First-principles data

- tetragonal SrZn2AgGa [I4mm, No. 107], lattice fixed to that of SrZn2InGa: DFT-r2SCAN ρ × λ parallel to the c axis 15.60 10⁻¹⁶ Ω m²
- tetragonal Ti2AgZn [I4/mmm, No. 139]: DFT-PBEsol ρ × λ parallel to the c axis 13.04 10⁻¹⁶ Ω m²
- tetragonal BaAg2Ge2 [I4/mmm, No. 139]: DFT-PBEsol ρ × λ parallel to the c axis 11.13 10⁻¹⁶ Ω m²
- Cd2Cu [P4/mmm]: DFT-PBEsol ρ × λ parallel to the c axis 10.66 10⁻¹⁶ Ω m²
- Au3Al2 [I4/mmm]: DFT-PBEsol ρ × λ parallel to the c axis 26.77 10⁻¹⁶ Ω m²
- tetragonal Hf3Ru2Ni [P4/mmm, No. 123], lattice fixed to that of Hf3Ru2Ir: DFT-r2SCAN ρ × λ parallel to the c axis 9.055 10⁻¹⁶ Ω m²
- AlB2-type YB2: DFT-r2SCAN ρ × λ parallel to the c axis 15.06 10⁻¹⁶ Ω m²
- tetragonal Sc4ZrRh [P4/mmm, No. 123]: DFT-r2SCAN (remark: doubtful) ρ × λ parallel to the c axis 28.59 10⁻¹⁶ Ω m²
- Ni3Ga2Zn [P-3m1]: DFT-r2SCAN ρ × λ parallel to the c axis 7.268 10⁻¹⁶ Ω m²
- rhombohedral MgGa5 [R32, No. 155]: DFT-PBEsol ρ × λ parallel to the c axis 6.995 10⁻¹⁶ Ω m²
- tetragonal NbRhAl2 [P4/mmm, No. 123]: DFT-r2SCAN ρ × λ parallel to the c axis 17.78 10⁻¹⁶ Ω m²
- trigonal LaAu2ZnAl2 [P-3m1, No. 164]: r2SCAN+D3(BJ) ρ × λ parallel to the c axis 19.42 10⁻¹⁶ Ω m²
- trigonal BaLaZn2Si2 [P-3m1, No. 164]: DFT-r2SCAN ρ × λ parallel to the c axis 80.65 10⁻¹⁶ Ω m²
- tetragonal Nb3Au2 [I4/mmm, No. 139]: DFT-r2SCAN ρ × λ parallel to the c axis 17.44 10⁻¹⁶ Ω m²
- La2PtCuC [P4/mmm], on the lattice of La2CoCuC: DFT-PBEsol ρ × λ parallel to the c axis 7.766 10⁻¹⁶ Ω m²
- rhombohedral Y2Cu3Zn [R-3m, No. 166], lattice fixed to that of Y2Ir3Zn: DFT-PBEsol ρ × λ parallel to the c axis 10.02 10⁻¹⁶ Ω m²
- trigonal Ta2Nb2CN [P3m1, No. 156]: DFT-r2SCAN ρ × λ parallel to the c axis 9.794 10⁻¹⁶ Ω m²
- MoCuAl [P4/nmm]: DFT-r2SCAN ρ × λ parallel to the c axis 47.15 10⁻¹⁶ Ω m²
- tetragonal Al2Co [P4/mmm, No. 123]: DFT-r2SCAN ρ × λ parallel to the c axis 17.87 10⁻¹⁶ Ω m²
- CaSc2Te3 [P-3m1], on the lattice of CaY2Te3: DFT-PBEsol ρ × λ parallel to the c axis 147.3 10⁻¹⁶ Ω m²
- hexagonal Zr2Zn2GaSn [P-6m2, No. 187], lattice fixed to that of Zr2Zn2GaAl: DFT-PBEsol ρ × λ parallel to the c axis 8.515 10⁻¹⁶ Ω m²
- hexagonal Ni3CuSn2 [P6/mmm, No. 191]: DFT-r2SCAN ρ × λ parallel to the c axis 8.494 10⁻¹⁶ Ω m²
- trigonal ScZn2 [P-3m1, No. 164]: DFT-PBEsol ρ × λ parallel to the c axis 9.840 10⁻¹⁶ Ω m²
- tetragonal Pd2Au2Sn [I4/mmm, No. 139], lattice fixed to that of Pd2Au2Al: DFT-r2SCAN ρ × λ parallel to the c axis 11.83 10⁻¹⁶ Ω m²
- tetragonal NbPd2Al3 [P4/mmm, No. 123]: DFT-r2SCAN ρ × λ parallel to the c axis 13.23 10⁻¹⁶ Ω m²
- tetragonal BaRhSi3 [I4mm, No. 107]: DFT-r2SCAN ρ × λ parallel to the c axis 19.00 10⁻¹⁶ Ω m²
- tetragonal SrAgZnSi2 [I-4m2, No. 119]: DFT-r2SCAN ρ × λ parallel to the c axis 20.50 10⁻¹⁶ Ω m²
- tetragonal Ti2InAlC [P4/mmm, No. 123], lattice fixed to that of Sc2InAlC: DFT-r2SCAN ρ × λ parallel to the c axis 11.45 10⁻¹⁶ Ω m²
- hexagonal Ti2Al [P-62m, No. 189]: DFT-PBEsol ρ × λ parallel to the c axis 20.47 10⁻¹⁶ Ω m²
- SrMgAg2In2 [P-3m1]: DFT-r2SCAN ρ × λ parallel to the c axis 32.98 10⁻¹⁶ Ω m²
- B1 TiC, +1.5% uniaxial strain parallel to [001]: DFT-r2SCAN ρ × λ parallel to the c axis 23.23 10⁻¹⁶ Ω m², elastic strain energy 3.051 meV/atom, uniaxial stress (tension positive) 6.441 GPa
- tetragonal Nb2TiMo2 [I4/mmm, No. 139]: DFT-r2SCAN ρ × λ parallel to the c axis 9.894 10⁻¹⁶ Ω m²